Computed values

PBEsol run on YInSc5N7 (Cm) finished: energy relative to the composition-weighted average of Y2Sc5N7 and In2Sc5N7 in their C2/m forms = 2.602 meV atom⁻¹, orientationally averaged effective hole mass (harmonic average) = 0.464 m0